HSE06 predicts that Sn$_{2}$Al$_{2}$La$_{3}$(010) surface (space group Immm, no. 71) (4.6 Å film) has a computed E$_{gap}$ of 0.00 eV.
MGGAC predicts that Zn$_{2}$Ca$_{2}$AsPH$_{2}$ (space group Cm, no. 8) has a computed E$_{gap}$ of 1.61 eV.
HISS predicts that the (010) surface of Pd4Au3Sn2 (space group C2/m) (6.2 Å film) has a computed E$_{gap}$ of 0.00 eV.
vdW-DF2 gives Cu$_{6}$PdPt$_{5}$ (space group P2/m, no. 10) a computed E$_{gap}$ of 0.00 eV.
HSE06 gives Ni$_{5}$Si(10$\bar{1}$0) surface (space group P$\bar{6}$2m, no. 189) (14.7 Å film) a computed E$_{gap}$ of 0.00 eV.
r2SCAN+SOC gives NbRb$_{2}$Cl$_{6}$(111) surface (space group Fm$\bar{3}$m, no. 225) (23.0 Å film) a computed E$_{gap}$ of 0.00 eV.
HSEsol predicts that Ni$_{2}$CoFe$_{2}$Mn(110) surface (space group P4mm, no. 99) (6.9 Å film) has a computed E$_{gap}$ of 0.00 eV.
HSE06+D3 predicts that YFBr$_{2}$ (space group Immm, no. 71) has a computed E$_{gap}$ of 4.91 eV.